Calculated properties

Crystal & Symmetry & Case & Theory & Remark & Result \\
\hline
amorphous InGaZnO_x (In/Ga/Zn molar ratio 5/1/6) & - & O atom (bonded to 1 In and 3 Zn; 2.59 Å from the defect) at an O vacancy holding one H (charge -1; as H on metal; the missing O was bonded to 1 In, 1 Ga and 2 Zn; nearest metals Ga at 1.5 Å, Zn at 1.9 Å, In at 2.0 Å, Zn at 2.7 Å and Zn at 2.8 Å) & r²SCAN & such values missed their lab check; a learned potential made the glass; it may ionize in a larger cell; metals trap two of the electrons, and in HSE06 such forms are almost never as stable as charge +1 & quadrupole coupling C_Q of ¹⁷O 3.42 MHz; field-gradient asymmetry η 0.84 \\
TaN & P$\bar{6}$m2 & Re substitutional on Ta, rich limits set by the pure elements or spontaneous vacancies, ignoring other compounds & r²SCAN & not checked against measurements & solution energy (Ta-rich, Re from bulk Re) 3.46 eV; solution energy (N-rich, Re from bulk Re) 0.81 eV \\
β-Si3N4(0001) with 6.0 NH2 and 6.0 NH per nm² & - & reaction N-H* + TiF4 → N-TiF3* + HF (first ligand exchange), 1.50 nm² cell & HSE06-D3(BJ)//r²SCAN+rVV10 & not checked against measurements & adsorption energy before reaction (negative if bound) -1.23 eV; reaction energy (from the separated reactants to the separated products) 0.22 eV; reaction energy (from the separated reactants to the separated products, at the best site found) 0.13 eV; reaction energy (from the separated reactants to the adsorbed products, before desorption) 0.09 eV; desorption energy of the gaseous product 0.14 eV \\
bulk FeF3 & R-3c & etch reaction FeF3(s) + 3 Hhfac(g) → Fe(hfac)3(g) + 3 HF(g) & ωB97M-V//r²SCAN+rVV10 & only r2SCAN+rVV10 has a lab check's verdict; another spin state is close in energy & overall reaction energy per atom removed 1.28 eV \\
vapor-phase ligand metathesis of WH$_2$F$_4$ with SiH$_4$ giving WH$_3$F$_3$ and SiH$_3$F & - & - & transition-state theory with Eckart tunneling on PBE0-D3(BJ)//ωB97X-D3(BJ) & not checked against measurements; a structure keeps a stray imaginary mode & log10 of the rate constant in cm³ molecule⁻¹ s⁻¹ (100 °C, high-pressure limit) -16.1; log10 of the rate constant in cm³ molecule⁻¹ s⁻¹ (200 °C, high-pressure limit) -15.5; log10 of the rate constant in cm³ molecule⁻¹ s⁻¹ (300 °C, high-pressure limit) -15.1; log10 of the rate constant in cm³ molecule⁻¹ s⁻¹ (400 °C, high-pressure limit) -14.8 \\
wurtzite GaN & - & complex formed by a N self-interstitial and a Sc substitutional on Ga, charge -1, C1 symmetry, local vibrational mode: the 3rd highest of 5 & r²SCAN & the structure may be metastable in r2SCAN; may lie within the host's longitudinal optical band & share of the mode's kinetic energy (on an N 1.45 Å from the defect's N) 0.53; share of the mode's kinetic energy (on the defect's N) 0.12; share of the mode's kinetic energy (on a nearby N) 0.11 \\
freestanding ($\bar{1}$11)-oriented monoclinic Hf$_{0.5}$Zr$_{0.5}$O$_2$ (P21/c) thin film with a thickness of 6 cation layers & - & Hf and Zr in alternate planes, 2×1 cell, bare, doped with 2 Y for Hf and 1 O vacancy per 88 Å² cell, dopants in the outermost cation layer & r²SCAN+rVV10 & not checked against measurements & mean change on doping in the bond vectors of cation layer 1 (counted from the face near the dopants) 0.26 Å; mean change on doping in the bond vectors of cation layer 2 (counted from the face near the dopants) 0.06 Å; mean change on doping in the bond vectors of cation layer 3 (counted from the face near the dopants) 0.02 Å; mean change on doping in the bond vectors of cation layer 4 (counted from the face near the dopants) 0.01 Å; mean change on doping in the bond vectors of cation layer 5 (counted from the face near the dopants) 0.01 Å; mean change on doping in the bond vectors of cation layer 6 (counted from the face near the dopants) 0.00 Å \\
reaction Si3H8* + F* → SiH3SiH2SiH2* + HF* on Si-terminated IrSi(011) (axes b < a < c) precovered with 5.1 F per nm² & - & 1.57 nm² cell & optB88-vdW//rev-vdW-DF2 & not checked against measurements; an adsorbed state may be short-lived; it may split as it lands; the surface itself rearranges; the layer rearranges into a higher form than its reference, and a lower one may exist & reaction energy (each species adsorbed separately) -0.63 eV \\
amorphous In-Ga oxide (In:Ga = 3:1) & - & O atom (bonded to 3 In and 1 Ga; 3.43 Å from the defect) at interstitial H (charge -1; as a hydroxyl; nearest metals Ga at 2.3 Å, In at 2.7 Å, In at 2.8 Å, In at 2.9 Å and In at 3.1 Å) & HSE06 on r²SCAN geometries & such values missed their lab check; a learned potential made the glass; metals trap two of the electrons, and in HSE06 such forms are almost never as stable as charge +1; includes a lasting rearrangement of the glass & quadrupole coupling C_Q of ¹⁷O 2.60 MHz \\
N3≡Si• dangling bond near the Si$_3$N$_4$/GaN(1$\bar{1}$00) interface & - & 4.5 Å into the amorphous Si3N4 from interface 1, total charge 0, reaction: Si• + H2 → Si-H + H & r²SCAN & one path at one site in one model; the released atom ends up bonded, not free; not checked against measurements & forward barrier 0.45 eV \\
amorphous InGaZnO_x (In/Ga/Zn molar ratio 2/1/1) & - & O atom (neighbours Ga at 1.85 Å (which has 4 O), Ga at 1.95 Å (4 O), In at 2.19 Å (6 O), Zn at 2.29 Å (4 O)), defect-free, quenched sample 8, 1 eV broadening, energy scale calibrated to ZnO's measured peak & LAK with a full core hole on r²SCAN geometries & such values missed their lab check; a learned potential made the glass & onset of the O K-edge absorption (where the cross-section reaches 0.25 Mb) 532.57 eV; centroid of the O K-edge absorption (over 528 to 548 eV) 538.62 eV; peak energy of the O K-edge absorption (1st of 2 peaks) 534.2 eV; peak energy of the O K-edge absorption (2nd of 2 peaks) 540.0 eV \\
MoP & P$\bar{6}$m2 & vacancy-mediated migration of Rh, on P's site, paired with a vacancy of P & RPBE on r²SCAN geometries & the same calculation in r2SCAN missed its lab check; an upper bound & activation energy of diffusion at a fixed vacancy concentration 1.43 eV \\